With SevenNet-l3i5 (machine-learned potential), we obtain for a 2D slab of NbSnSe₂Te₂ (under an in-plane biaxial strain of +1.2%) an elastic strain energy of 1.721 meV atom⁻¹ and a mean in-plane stress (σ_xx + σ_yy)/2 (negative in compression) of 0.509 N/m.
With SevenNet-0 (machine-learned potential), we obtain for Cs₂Ge₂Cl₃Br₃ in Cm, #8 (under biaxial strain of +2.4% in the (001) plane) an elastic strain energy of 1.913 meV atom⁻¹ and a mean biaxial stress (tension positive) of 0.332 GPa.
Calculations on W₅Mo in Cmmm, #65 (ε_[100] = -1%, uniaxial) with DFT-PBE yield an elastic strain energy of 1.871 meV atom⁻¹ and a σ_uniaxial (tensile > 0) of -3.953 GPa.
With DFT-r2SCAN, we obtain for Sn2SeTe in P4/mmm (+2.25% biaxial strain in the (100) plane) an elastic strain energy of 7.998 meV atom⁻¹ and a mean biaxial stress (tension positive) of 1.844 GPa.